{"compound": "Ge3As4", "space_group": "No. 176", "method": "PET-OMAD-S (machine-learned potential)", "bulk modulus [GPa]": 37}
{"compound": "VTa2N3", "space_group": "No. 174", "method": "DFT-PBEsol", "enthalpy of formation [eV/atom]": -1.26}
{"compound": "SnCa2GeF8", "space_group": "No. 99", "system": "at 2 GPa", "method": "rVV10", "computed Eg^dir [eV]": 3.638}
{"compound": "LiNa4Br5", "space_group": "No. 139", "system": "-1% uniaxial deformation along [001]", "method": "DFT-PBE", "lattice constant a [Å]": 4.228, "c-axis length [Å]": 29.27, "crystal density [g/cc]": 3.163, "average nearest-neighbor distance [Å]": 2.881, "shortest bond length from Li to its first coordination sphere [Å]": 2.770, "d_max from Li to its first coordination shell [Å]": 2.990}